Computed values

We ran optB88-vdW on a 2D sheet of Hf₂SnS₆ (P3̄1m) (1L) and found that its CBM depth below vacuum is 6.13 eV.
When the (010) surface plane of BaPdO₃ (C2/m) (5.6 Å thick layer) is calculated with HSE06 hybrid DFT, the CBM depth below vacuum is 2.51 eV.
When the (112̄0) surface plane of cesium hexafluoroiodate(V) (R3̄) (12.2 Å thick layer) is calculated with HISS, the CBM depth below vacuum is 3.08 eV.
When a thin (111)-oriented layer of Cs₂ThI₆ (thickness t ≈ 14 Å (ordered-cell indices), Br substitution at the outermost I sites) is calculated with HSE12, the CBM depth below vacuum is 1.90 eV.
When the (110) surface of Mg2SeTe (I-42d) (17.5 Å film) is calculated with optB86b-vdW, the CBM depth below vacuum is 3.58 eV.
We ran DFT-LDA on the (100) surface plane of Li₂BaSiTe₄ (I4̄2m) (7.5 Å thick layer) and found that its CBM depth below vacuum is 4.11 eV.
We ran DFT (PBEsol) on the (100) surface plane of Ga₆PAs₅ (C2) (17.9 Å thick layer) and found that its CBM depth below vacuum is 4.14 eV.
When a thin (110)-oriented layer of KNa₂Sb (ca. 8 Å thick, outermost sodium exchanged for lithium) is calculated with HSE06 hybrid DFT, the CBM depth below vacuum is 2.78 eV.
We ran r2SCAN+D3(BJ)-ATM on the (001) surface plane of Sc₂MoO₆ (P4₂/mnm) (4.6 Å thick layer) and found that its CBM depth below vacuum is 2.43 eV.
When the (112̄0) surface plane of Rb₂KAs (P6₃/mmc) (14.6 Å thick layer) is calculated with HSE06 hybrid DFT, the CBM depth below vacuum is 2.36 eV.
We ran r2SCAN meta-GGA on the (112̄0) surface plane of 3R-ScCuO₂ (4.8 Å thick layer) and found that its CBM depth below vacuum is 1.76 eV.
When a 2D sheet of SiSTe (P2₁/c) (thickness of 2 layers) is calculated with r2SCAN+rVV10, the CBM depth below vacuum is 3.49 eV.